Simulation summary

Within DFT (r2SCAN), monoclinic BaSr₂Sn₃O₉ in C2 is found to have a Vzz at the Ba nucleus of -4.54 ×10²¹ V/m², an EFG asymmetry parameter η at the Ba site of 0.71, a Ba quadrupolar coupling magnitude of 25.9 MHz and a maximum barium nuclear quadrupole resonance (NQR) frequency of 14.0 MHz. triclinic Li₄NiSi₂O₇ in P1 was studied in r2SCAN+U, where its Vzz at the Ni nucleus equals -9.51 ×10²¹ V/m², its EFG asymmetry parameter η at the Ni site equals 0.30, its Ni quadrupolar coupling magnitude equals 37.3 MHz and its maximum nickel nuclear quadrupole resonance (NQR) frequency equals 18.9 MHz. Within DFT (r2SCAN), tetragonal PdCu₄Zn₄ in I4/mmm is found to have a Vzz at the Pd nucleus of 3.62 ×10²¹ V/m², an EFG asymmetry parameter η at the Pd site of 0.00, a Pd quadrupolar coupling magnitude of 57.8 MHz, a maximum palladium nuclear quadrupole resonance (NQR) frequency of 17.3 MHz, a Vzz at the Cu nucleus of -1.94 ×10²¹ V/m² and an EFG asymmetry parameter η at the Cu site of 0.55. Within DFT (r2SCAN), orthorhombic MnCuZnGa in Pmmm is found to have a Vzz at the Ga nucleus of 5.50 ×10²¹ V/m², an EFG asymmetry parameter η at the Ga site of 0.14, a Ga quadrupolar coupling magnitude of 22.7 MHz and a maximum gallium nuclear quadrupole resonance (NQR) frequency of 11.4 MHz. Within DFT (r2SCAN), orthorhombic Ti₂NbP in Cmcm is found to have a Vzz at the Ti nucleus of -1.37 ×10²¹ V/m², an EFG asymmetry parameter η at the Ti site of 0.87, a Ti quadrupolar coupling magnitude of 8.18 MHz, a maximum titanium nuclear quadrupole resonance (NQR) frequency of 1.61 MHz, a Vzz at the Nb nucleus of -5.50 ×10²¹ V/m² and an EFG asymmetry parameter η at the Nb site of 0.16. Within DFT (r2SCAN), rhombohedral Sc₂HfZr in R3m is found to have a Vzz at the Hf nucleus of 15.6 ×10²¹ V/m², an EFG asymmetry parameter η at the Hf site of 0.00, a Hf quadrupolar coupling magnitude of 1268 MHz, a maximum hafnium nuclear quadrupole resonance (NQR) frequency of 272 MHz, a Vzz at the Zr nucleus of 2.99 ×10²¹ V/m² and an EFG asymmetry parameter η at the Zr site of 0.00. triclinic C₂₀H₂₀F₆O₄PS₈ in P-1 was studied in r2SCAN+rVV10, where its Vzz at the P nucleus equals 0.42 ×10²¹ V/m² and its EFG asymmetry parameter η at the P site equals 0.56. hexagonal LaPdHg in P-62m was studied in DFT (r2SCAN), where its Vzz at the La nucleus equals -2.29 ×10²¹ V/m², its EFG asymmetry parameter η at the La site equals 0.90, its La quadrupolar coupling magnitude equals 11.4 MHz and its maximum lanthanum nuclear quadrupole resonance (NQR) frequency equals 2.23 MHz. Within DFT (r2SCAN), SrCuInP2 in C2/m is found to have a Vzz at the Sr nucleus of 3.07 ×10²¹ V/m², an EFG asymmetry parameter η at the Sr site of 0.97, a Sr quadrupolar coupling magnitude of 22.7 MHz, a maximum strontium nuclear quadrupole resonance (NQR) frequency of 3.47 MHz, a Vzz at the Cu nucleus of 10.8 ×10²¹ V/m² and an EFG asymmetry parameter η at the Cu site of 0.05. Within DFT (r2SCAN), monoclinic La₈PtIn₂ in C2/m is found to have a Vzz at the In nucleus of -6.32 ×10²¹ V/m², an EFG asymmetry parameter η at the In site of 0.79, an In quadrupolar coupling magnitude of 118 MHz and a maximum indium nuclear quadrupole resonance (NQR) frequency of 18.6 MHz. tetragonal Cu₂AuGa in I-4m2 was studied in DFT (r2SCAN), where its Vzz at the Ga nucleus equals -0.32 ×10²¹ V/m², its EFG asymmetry parameter η at the Ga site equals 0.00, its Ga quadrupolar coupling magnitude equals 1.30 MHz and its maximum gallium nuclear quadrupole resonance (NQR) frequency equals 0.652 MHz. tetragonal Nb₂NiSn in P4/mmm was studied in DFT (r2SCAN), where its Vzz at the Nb nucleus equals -3.55 ×10²¹ V/m², its EFG asymmetry parameter η at the Nb site equals 0.27, its Nb quadrupolar coupling magnitude equals 27.5 MHz, its maximum niobium nuclear quadrupole resonance (NQR) frequency equals 4.56 MHz, its Vzz at the Ni nucleus equals -2.73 ×10²¹ V/m² and its EFG asymmetry parameter η at the Ni site equals 0.00. Within DFT (r2SCAN), hexagonal SrIr₂Ga₉ in P6/mmm is found to have a Vzz at the Sr nucleus of -1.17 ×10²¹ V/m², an EFG asymmetry parameter η at the Sr site of 0.00, a Sr quadrupolar coupling magnitude of 8.59 MHz and a maximum strontium nuclear quadrupole resonance (NQR) frequency of 1.43 MHz. orthorhombic Ca₄SbNTe in Cmcm was studied in r2SCAN+rVV10, where its Vzz at the Sb nucleus equals -5.74 ×10²¹ V/m², its EFG asymmetry parameter η at the Sb site equals 0.20, its Sb quadrupolar coupling magnitude equals 75.4 MHz, its maximum antimony nuclear quadrupole resonance (NQR) frequency equals 22.4 MHz, its Vzz at the N nucleus equals 1.50 ×10²¹ V/m² and its EFG asymmetry parameter η at the N site equals 0.05. Ta3V in Cmcm was studied in DFT (r2SCAN), where its Vzz at the V nucleus equals 0.25 ×10²¹ V/m², its EFG asymmetry parameter η at the V site equals 0.84, its V quadrupolar coupling magnitude equals 0.316 MHz and its maximum vanadium nuclear quadrupole resonance (NQR) frequency equals 0.063 MHz. Within DFT (r2SCAN), tetragonal Ce₂VZnAs₂O₂ in P-4m2 is found to have a Vzz at the V nucleus of 0.38 ×10²¹ V/m², an EFG asymmetry parameter η at the V site of 0.00, a V quadrupolar coupling magnitude of 0.484 MHz, a maximum vanadium nuclear quadrupole resonance (NQR) frequency of 0.104 MHz, a Vzz at the Zn nucleus of 2.53 ×10²¹ V/m² and an EFG asymmetry parameter η at the Zn site of 0.00. tetragonal K₂CuAuBr₆ in I4/mmm was studied in r2SCAN+rVV10, where its Vzz at the K nucleus equals 0.149 ×10²¹ V/m², its EFG asymmetry parameter η at the K site equals 0.00, its K quadrupolar coupling magnitude equals 0.217 MHz, its maximum potassium nuclear quadrupole resonance (NQR) frequency equals 0.108 MHz, its Vzz at the Cu nucleus equals -4.60 ×10²¹ V/m² and its EFG asymmetry parameter η at the Cu site equals 0.00. orthorhombic In₄As₃P in Pmm2 was studied in r2SCAN+rVV10, where its Vzz at the P nucleus equals 0.53 ×10²¹ V/m² and its EFG asymmetry parameter η at the P site equals 0.72. orthorhombic Zr₃Mn₂Al₆ in Pmmn was studied in DFT (r2SCAN), where its Vzz at the Mn nucleus equals 4.24 ×10²¹ V/m², its EFG asymmetry parameter η at the Mn site equals 0.17, its Mn quadrupolar coupling magnitude equals 33.8 MHz and its maximum manganese nuclear quadrupole resonance (NQR) frequency equals 10.1 MHz. Within DFT (r2SCAN), tetragonal SrRu₂Al₂B in P4/mmm is found to have a Vzz at the Sr nucleus of -6.61 ×10²¹ V/m², an EFG asymmetry parameter η at the Sr site of 0.00, a Sr quadrupolar coupling magnitude of 48.8 MHz, a maximum strontium nuclear quadrupole resonance (NQR) frequency of 8.13 MHz, a Vzz at the Ru nucleus of 7.79 ×10²¹ V/m² and an EFG asymmetry parameter η at the Ru site of 0.60. monoclinic CsTaI₆ in C2/c was studied in r2SCAN+rVV10, where its Vzz at the Cs nucleus equals -0.38 ×10²¹ V/m², its EFG asymmetry parameter η at the Cs site equals 0.55, its Cs quadrupolar coupling magnitude equals 0.031 MHz, its maximum cesium nuclear quadrupole resonance (NQR) frequency equals 0.006 MHz, its Vzz at the Ta nucleus equals -1.73 ×10²¹ V/m² and its EFG asymmetry parameter η at the Ta site equals 0.86. RbHf2Cl9 in P2/c was studied in r2SCAN+rVV10, where its Vzz at the Rb nucleus equals 0.91 ×10²¹ V/m², its EFG asymmetry parameter η at the Rb site equals 0.23, its Rb quadrupolar coupling magnitude equals 2.94 MHz, its maximum rubidium nuclear quadrupole resonance (NQR) frequency equals 1.48 MHz, its Vzz at the Hf nucleus equals 4.03 ×10²¹ V/m² and its EFG asymmetry parameter η at the Hf site equals 0.70. Within DFT (r2SCAN), monoclinic Mg₂Ir₂Si₃ in C2/m is found to have a Vzz at the Mg nucleus of -2.13 ×10²¹ V/m², an EFG asymmetry parameter η at the Mg site of 0.67, a Mg quadrupolar coupling magnitude of 10.2 MHz and a maximum magnesium nuclear quadrupole resonance (NQR) frequency of 2.86 MHz. rhombohedral AlSnS₂ in R-3m was studied in DFT (r2SCAN), where its Vzz at the S nucleus equals 4.09 ×10²¹ V/m², its EFG asymmetry parameter η at the S site equals 0.00, its S quadrupolar coupling magnitude equals 6.87 MHz and its maximum sulfur nuclear quadrupole resonance (NQR) frequency equals 3.43 MHz.